[r2SCAN meta-GGA] MnNiF6 in #148: volume per atom = 11.4 Å³/atom
[PET-OMat-S (machine-learned potential)] LaAu2In2 in I4/mmm: min. optical phonon freq. at Γ (imag. as negative) = 32.65 cm⁻¹
[DFT-LDA] InGa2AlSb4 in #111: volume per atom = 29.4 Å³/atom
[r2SCAN+D3(BJ)] CdLa3O in #221, +1% strain applied along the [110] axis: volume per atom = 26.0 Å³/atom